DFT results

ωB97M-V/SMD//B3LYP-D4 with no outer waters gives [La(H₂O)₉]³⁺(aq) + HPO₄²⁻(aq) ⇌ [La(HPO₄)(H₂O)₈]⁺(aq) + H₂O (ligand, in any protonation state: phosphate) (remark: this method missed its lab check; the method's mean absolute error on like measurements is 8.1 log units) a log10 of the stability constant at 25 °C of 11.1 and a standard-state reaction Gibbs free energy (25 °C) of -63.2 kJ mol⁻¹.
r2SCAN-D4/SMD//B3LYP-D4 with 12 explicit outer waters predicts that the aqueous-phase ligand substitution step [Zn(NH₃)(H₂O)₅]²⁺ + NH₃ ⇄ [Zn(NH₃)₂(H₂O)₄]²⁺ + H₂O (remark: the same calculation in ωB97M-V/SMD missed its lab check; the method's mean absolute error on like measurements is 1.9 log units) has a log10 of the stability constant at 25 °C of 3.3.
r2SCAN-D4/SMD//B3LYP-D4 with 12 explicit outer waters predicts that the complex formation equilibrium [In(H₂O)₆]³⁺ + C₄H₄O₅²⁻ ⇄ [In(C₄H₄O₅)(H₂O)₃]⁺ + 3 H₂O in aqueous medium (ligand, in any protonation state: L-malate) (remark: the same calculation in ωB97M-V/SMD missed its lab check; the method's mean absolute error on like measurements is 1.9 log units) has a log10 of the stability constant at 25 °C of 9.5.
ωB97M-V/SMD//B3LYP-D4 with 12 explicit outer waters gives the reaction [Co(H₂O)₆]²⁺ + C₃H₂O₄²⁻ ⇌ [Co(C₃H₂O₄)(H₂O)₄] + 2 H₂O in aqueous solution (ligand, in any protonation state: malonate) (remark: this method missed its lab check; the method's mean absolute error on like measurements is 1.8 log units) a log10 of the stability constant at 25 °C of 5.0 and a standard-state reaction Gibbs free energy (25 °C) of -28.5 kJ mol⁻¹.
r2SCAN-D4/SMD//B3LYP-D4 with 12 explicit outer waters gives the aqueous equilibrium [Ce(H2O)8]³⁺ + HO2⁻ ⇌ [Ce(HO2)(H2O)6]²⁺ + 2 H2O (ligand, in any protonation state: peroxide) (remark: the same calculation in ωB97M-V/SMD missed its lab check; the method's mean absolute error on like measurements is 1.9 log units; Ce's f orbital was held fixed, which can move it by several kJ/mol) a log10 of the stability constant at 25 °C of 5.8.
ωB97M-V/SMD//B3LYP-D4 with no outer waters gives the aqueous equilibrium [WF6(H2O)] + F⁻ ⇌ [WF7]⁻ + H2O (remark: this method missed its lab check; the method's mean absolute error on like measurements is 8.1 log units) a log10 of the stability constant at 25 °C of 24.6 and a standard-state reaction Gibbs free energy (25 °C) of -140.4 kJ mol⁻¹.
PBE0-D3(BJ)/SMD//B3LYP-D4 with 12 explicit outer waters predicts that the binding of Cl⁻ to [RhCl₅(H₂O)]²⁻ in water to give [RhCl₆]³⁻ and H₂O (remark: the same calculation in ωB97M-V/SMD missed its lab check; the method's mean absolute error on like measurements is 2.2 log units) has a log10 of the stability constant at 25 °C of -5.5.
PBE0-D3(BJ)/SMD//B3LYP-D4 with no outer waters gives the aqueous equilibrium [Ca(H2O)9]²⁺ + C2O4²⁻ ⇌ [Ca(C2O4)(H2O)6] + 3 H2O (ligand, in any protonation state: oxalate) (remark: the same calculation in ωB97M-V/SMD missed its lab check; the method's mean absolute error on like measurements is 8.8 log units) a log10 of the stability constant at 25 °C of 12.4.
PBE0-D3(BJ)/SMD//B3LYP-D4 with 12 explicit outer waters gives the aqueous equilibrium [Ba(H2O)9]²⁺ + C2H4O7P2⁴⁻ ⇌ [Ba(C2H4O7P2)(H2O)4]²⁻ + 5 H2O (ligand, in any protonation state: 1-hydroxyethane-1,1-diphosphonate) (remark: the same calculation in ωB97M-V/SMD missed its lab check; the method's mean absolute error on like measurements is 2.2 log units) a log10 of the stability constant at 25 °C of 5.4.
LC-ωPBE-D3(BJ)/SMD//B3LYP-D4 with no outer waters gives [PtCl(H₂O)₃]⁺ + Cl⁻ ⇌ [PtCl₂(H₂O)₂] + H₂O in water (remark: the same calculation in ωB97M-V/SMD missed its lab check; the method's mean absolute error on like measurements is 8.8 log units) a log10 of the stability constant at 25 °C of 14.9.
r2SCAN-D4/SMD//B3LYP-D4 with no outer waters predicts that the aqueous-phase ligand substitution [Pt(H₂O)₄]²⁺ + C₂H₄NO₂⁻ → [Pt(C₂H₄NO₂)(H₂O)₂]⁺ + 2 H₂O (ligand, in any protonation state: glycinate) (remark: the same calculation in ωB97M-V/SMD missed its lab check; the method's mean absolute error on like measurements is 8.8 log units) has a log10 of the stability constant at 25 °C of 32.7.
r2SCAN-D4/SMD//B3LYP-D4 with 12 explicit outer waters gives the aqueous equilibrium [Ca(H2O)8]²⁺ + NH2OH ⇌ [Ca(NH2OH)(H2O)7]²⁺ + H2O (ligand, in any protonation state: hydroxylamine) (remark: the same calculation in ωB97M-V/SMD missed its lab check; the method's mean absolute error on like measurements is 1.9 log units) a log10 of the stability constant at 25 °C of 2.8.